compound & case & theory & remark & initial-state Zn 1s binding-energy shift (relative to its element's mean in the defect-free film) [eV] & initial-state Zn 1s binding-energy shift (relative to the same atom without the defect) [eV] \\
\hline
InGaZnO$_4$ with an amorphous structure & Zn atom (bonded to 4 O; 3.87 Å from the defect) at an O vacancy holding one H (charge -1; as H on metal; the missing O was bonded to 1 In, 1 Ga and 2 Zn; nearest metals Ga at 1.7 Å, Zn at 2.0 Å, Zn at 2.4 Å, In at 3.1 Å and Ga at 3.2 Å) & r2SCAN meta-GGA & not checked against measurements; a learned potential made the glass; it may ionize in a larger cell; metals trap two of the electrons, and in HSE06 such forms are almost never as stable as charge +1; without the cell's charged background, about 0.2 eV higher per unit of positive charge; with the core hole its sign may differ & 0.10 & -0.21 \\